Simulation summary

monoclinic HfO2, Hf-site Mo (Mo_Hf), total magnetic moment 2 μB for q = 0 and 3 μB for q = -1 by DD-r2SCAN (remark: such values missed their lab check) => Eem for electron capture at q = 0 (vertical, if radiative) 0.84 eV, vertical optical ionization energy, electron to the conduction band, initial charge state -1 3.66 eV
hexagonal GaN, Ga-site Nb (Nb_Ga), total magnetic moment 0 μB for q = +2 and 1 μB for q = +1 by DD-r2SCAN (remark: such values missed their lab check) => Eem for electron capture at q = +2 (vertical, if radiative) 0.48 eV, vertical optical ionization energy, electron to the conduction band, initial charge state +1 1.84 eV, vertical transition energy for radiative hole capture, initial charge state +1 1.85 eV, vertical photoionisation energy for hole release from charge state +2 3.21 eV
4H-SiC, C-site Be (Be_C), C_k site, net magnetic moment 1 μB when the charge is +3 and 0 μB when it is +2 by HSE06 (remark: it has rearranged away from the named sites; such energies were too low in their lab check) => Eem for electron capture at q = +3 (vertical, if radiative) 1.67 eV, vertical optical ionization energy, electron to the conduction band, initial charge state +2 3.01 eV, vertical transition energy for radiative hole capture, initial charge state +2 0.13 eV, vertical photoionisation energy for hole release from charge state +3 1.47 eV